First-principles data

With rev-vdW-DF2, we obtain for CH3C(CH2)C(CH3)CH3(ads) on Ru(10-15) a shortest bond from adsorbate C to surface Ru of 2.13 Å, a shortest bond from adsorbate H to surface Ru of 1.89 Å, a longest C-C bond length within the adsorbate of 1.52 Å and a C-H bond length within the adsorbate of 1.18 Å.